Computed values

Calculations on CdMg<sub>3</sub>O<sub>6</sub>Zn<sub>2</sub> [P3m1] (+2% biaxial strain in the (0001) plane, other dimensions held) with SevenNet-l3i5 (machine-learned potential) yield an energy relative to the unstrained cell of 8.048 meV/atom and a mean in-plane stress, positive in tension of 4.742 GPa.

With SevenNet-0 (machine-learned potential), we obtain for Co<sub>2</sub>Ge<sub>8</sub>Ni<sub>3</sub>Pd<sub>3</sub> [Pm] (+0.8% biaxial strain in the (100) plane) an energy relative to the unstrained cell of 0.487 meV/atom and a mean in-plane stress, positive in tension of 0.673 GPa.

With DFT (PBE), we obtain for ordered CuIn<sub>0.5</sub>Al<sub>0.5</sub>O<sub>2</sub> [Imm2] (+0.5% biaxial strain in the (100) plane) an energy relative to the unstrained cell of 0.552 meV/atom and a mean in-plane stress, positive in tension of 1.652 GPa.

With AM05, we obtain for a free-standing 2D crystal of GeSe (+1.5% biaxial strain in its plane) an energy relative to the unstrained cell of 3.646 meV/atom and a mean in-plane stress, positive in tension of 0.823 N/m.

With DFT (PBE), we obtain for ordered Hf<sub>0.5</sub>Zr<sub>0.5</sub>NbO<sub>4</sub> [Pmm2] (+2.25% biaxial strain in the (001) plane, other dimensions held) an energy relative to the unstrained cell of 18.61 meV/atom and a mean in-plane stress, positive in tension of 11.82 GPa.

With PET-OMat-S+D3(BJ) (machine-learned potential), we obtain for ordered Hf<sub>0.75</sub>Zr<sub>0.25</sub>S<sub>2</sub> [C2/m] (+1.6% uniaxial strain along [001], other dimensions held) an energy relative to the unstrained cell of 2.317 meV/atom and a uniaxial stress, positive in tension of 2.162 GPa.

With PET-OMAD-S (machine-learned potential), we obtain for ordered TiTa<sub>0.5</sub>Nb<sub>0.5</sub>N<sub>2</sub> [R3m] (+1.6% biaxial strain in the (0001) plane) an energy relative to the unstrained cell of 5.276 meV/atom and a mean in-plane stress, positive in tension of 5.203 GPa.

With rigid-ion Morse (force field), we obtain for rutile O<sub>2</sub>Sn [P4<sub>2</sub>/mnm] (-3% uniaxial strain along [001]) an energy relative to the unstrained cell of 12.44 meV/atom and a uniaxial stress, positive in tension of -11.19 GPa.

Calculations on LiH [Fm-3m] (+2% biaxial strain in the (001) plane, other dimensions held) with DFT (PBEsol) yield an energy relative to the unstrained cell of 1.883 meV/atom and a mean in-plane stress, positive in tension of 1.819 GPa.

Calculations on ordered Ba<sub>0.5</sub>Sr<sub>0.5</sub>Hf<sub>0.5</sub>Ti<sub>0.5</sub>O<sub>3</sub> [Pmmm] (+2% biaxial strain in the (100) plane, other dimensions held) with DFT (PBEsol) yield an energy relative to the unstrained cell of 13.38 meV/atom and a mean in-plane stress, positive in tension of 7.750 GPa.

Calculations on K2SeBr6 [Fm-3m] (+1% biaxial strain in the (001) plane, other dimensions held) with DFT (PBEsol) yield an energy relative to the unstrained cell of 0.511 meV/atom and a mean in-plane stress, positive in tension of 0.313 GPa.

With DFT (PBE), we obtain for ordered W<sub>0.5</sub>Mo<sub>0.5</sub>S<sub>2</sub> [P-6m2] (+1.5% biaxial strain in the (0001) plane, other dimensions held) (remark: doubtful: it includes the strain energy of another functional's geometry) an energy relative to the unstrained cell of -6.314 meV/atom.

With MACE-MPA-0 (machine-learned potential), we obtain for HfN<sub>6</sub>Ti<sub>5</sub> [C2/m] (-0.8% uniaxial strain along [100]) an energy relative to the unstrained cell of 0.788 meV/atom and a uniaxial stress, positive in tension of -3.183 GPa.

Calculations on AsCa<sub>6</sub>N<sub>2</sub>Sb [Fm-3m] (+1.2% biaxial strain in the (110) plane) with DFT (PBE) yield an energy relative to the unstrained cell of 2.629 meV/atom and a mean in-plane stress, positive in tension of 1.608 GPa.

With MACE-MPA-0 (machine-learned potential), we obtain for HfRu2IrO8 [Pmmm] (+3% biaxial strain in the (100) plane) an energy relative to the unstrained cell of 17.58 meV/atom and a mean in-plane stress, positive in tension of 7.785 GPa.

With PET-OMAD-S+D3(BJ) (machine-learned potential), we obtain for ordered HfSn<sub>0.5</sub>Ge<sub>0.5</sub>O<sub>4</sub> [Immm] (+1% biaxial strain in the (100) plane, other dimensions held) an energy relative to the unstrained cell of 3.160 meV/atom and a mean in-plane stress, positive in tension of 4.330 GPa.

With DFT (r2SCAN), we obtain for a sheet of SnMgO2 (-1.5% uniaxial strain along a shortest lattice vector) an energy relative to the unstrained cell of 1.142 meV/atom and a uniaxial stress, positive in tension of -0.532 N/m.

Calculations on HfMoN<sub>2</sub> [P-3m1] (-3% biaxial strain in the (0001) plane) with PET-OMat-S (machine-learned potential) yield an energy relative to the unstrained cell of 22.49 meV/atom and a mean in-plane stress, positive in tension of -11.73 GPa.

Calculations on SnGe2SiO8 [P2/m] (-0.5% biaxial strain in the (001) plane) with MACE-MPA-0 (machine-learned potential) yield an energy relative to the unstrained cell of 0.539 meV/atom and a mean in-plane stress, positive in tension of -1.723 GPa.

With MACE-MPA-0 (machine-learned potential), we obtain for MgCd2ZnO4 [Pm] (+2.4% biaxial strain in the (001) plane) an energy relative to the unstrained cell of 5.602 meV/atom and a mean in-plane stress, positive in tension of 2.615 GPa.

Calculations on CNTaZr [P3m1] (-1.5% biaxial strain in the (0001) plane, other dimensions held) with PET-OMAD-S (machine-learned potential) yield an energy relative to the unstrained cell of 11.09 meV/atom and a mean in-plane stress, positive in tension of -10.78 GPa.

Calculations on Se<sub>5</sub>TaTe<sub>3</sub>W<sub>3</sub> [Pm] (-1.5% uniaxial strain along [100]) with PBE+D3(BJ) yield an energy relative to the unstrained cell of 2.553 meV/atom and a uniaxial stress, positive in tension of -2.444 GPa.

With PET-OMat-S (machine-learned potential), we obtain for CoMgO<sub>6</sub>Ti<sub>2</sub> [R3] (+1.2% uniaxial strain along [1-100]) an energy relative to the unstrained cell of 1.008 meV/atom and a uniaxial stress, positive in tension of 2.562 GPa.

Calculations on AlBN<sub>2</sub> [P-4m2] (-3.6% biaxial strain in the (001) plane) with DFT (PBEsol) yield an energy relative to the unstrained cell of 35.61 meV/atom and a mean in-plane stress, positive in tension of -20.62 GPa.